Simulation summary

DFT-r2SCAN gives BaPd2BiAs (P21/m) (remark: metallic, and in good metals electrons carry most of the heat) a bulk modulus divided by modulus of rigidity of 3.27, a longitudinal sound velocity of 3.37 km/s, a shear-wave speed c_s of 1.57 km/s, a v_m of 1.77 km/s, a Θ_D of 183 K and a minimal lattice thermal conductivity (k_min) of 0.44 W/(m K).
r2SCAN+U gives CaCrO3 (Pnma) a bulk modulus divided by modulus of rigidity of 1.79, a longitudinal sound velocity of 8.74 km/s, a shear-wave speed c_s of 4.94 km/s, a v_m of 5.50 km/s, a Θ_D of 748 K and a minimal lattice thermal conductivity (k_min) of 2.2 W/(m K).
DFT-r2SCAN gives BiGaTeO₆ (P3̄1c) a bulk modulus divided by modulus of rigidity of 2.16, a longitudinal sound velocity of 5.82 km/s, a shear-wave speed c_s of 3.11 km/s, a v_m of 3.47 km/s, a Θ_D of 442 K and a minimal lattice thermal conductivity (k_min) of 1.2 W/(m K).
r2SCAN+rVV10 gives Mn2CrTe6 (P-31m) (remark: metallic, and in good metals electrons carry most of the heat) a bulk modulus divided by modulus of rigidity of 2.55, a longitudinal sound velocity of 2.88 km/s, a shear-wave speed c_s of 1.46 km/s, a v_m of 1.64 km/s, a Θ_D of 164 K and a minimal lattice thermal conductivity (k_min) of 0.36 W/(m K).